Crystal; Symmetry; Case; Functional; Remark; Result
ordered Sc₀.₁₂₅Al₀.₈₇₅N; Cm, monoclinic; point defect Znᵢ, ordered alloy; r2SCAN with HSE06 band edges; a lower state may be missing; maximum stable charge state, q_max 2 e
zinc-blende ZnSe; F4̄3m, cubic; point defect Bᵢ; DFT-HSE06; "a lower state may be missing; this method missed its lab check"; "maximum stable charge state, q_max 3 e; lowest charge state that is stable -1 e"
zinc-blende cadmium sulfide; F4̄3m, cubic; point defect As_S; DD-RSH-CAM; "a further charge may be stable; this method missed its lab check"; "maximum stable charge state, q_max 5 e; lowest charge state that is stable -1 e"
GeSi3; P-4m2; interstitial Ag, an ordered alloy; DFT-HSE06; "a lower state may be missing; this method missed its lab check"; "maximum stable charge state, q_max 1 e; lowest charge state that is stable 0.00 e"
diamond cubic Si; Fd-3m; Ta on Si's site; DD-RSH-CAM; -; "maximum stable charge state, q_max 1 e; lowest charge state that is stable -1 e"
alpha-quartz silica; -; point defect Pd_Si; DFT-HSE06; -; maximum stable charge state, q_max 1 e
4H-silicon carbide; P6₃mc, hexagonal; point defect O_C, substitutional site 2b, coordination number 4 with Si ligands, mean bond length at the site 1.88 Å; DFT-HSE06; a further charge may be stable; "maximum stable charge state, q_max 2 e; lowest charge state that is stable 0.00 e"
tetragonal barium titanate; P4mm, tetragonal; point defect Cr_Ba; DD-RSH-CAM; "the perfect host is probably unstable at 0 K; a further charge may be stable; this method missed its lab check"; "maximum stable charge state, q_max 3 e; lowest charge state that is stable 0.00 e"
monoclinic ZrO2; P21/c; Sb on Zr's site; DFT-HSE06; this method missed its lab check; "maximum stable charge state, q_max 1 e; lowest charge state that is stable -1 e"
zinc-blende GaAs; F-43m; interstitial Zn; r2SCAN with HSE06 band edges; a lower state may be missing; "maximum stable charge state, q_max 2 e; lowest charge state that is stable 0.00 e"
orthorhombic germanium selenide; -; point defect B_Ge; DFT-HSE06; not checked against measurements; "maximum stable charge state, q_max 1 e; lowest charge state that is stable -1 e"
CuAu-ordered GaAlAs2; P-4m2; interstitial Mo, an ordered alloy; r2SCAN with HSE06 band edges; a lower state may be missing; "maximum stable charge state, q_max 2 e; lowest charge state that is stable 0.00 e"